According to r2SCAN+rVV10, Cu4Mg3TeO8 in R-3m has a magnetic moment of 0.00 μB/atom.

According to r2SCAN+rVV10, the nickel tin arsenide NiSn3As4 in I-42m has a volume of 25.7 Å³/atom.

According to r2SCAN+U, the bismuth magnesium nickel oxide Bi2Mg7NiO11 in Aem2 has a largest atomic moment of 1.65 μB, a magnetisation of 0.00 T and a lead of parallel spins over the best other order of -78 meV per magnetic atom.

At the r²SCAN level, the (100) surface of RuAsP in P21/c shows a work function of 4.82 eV.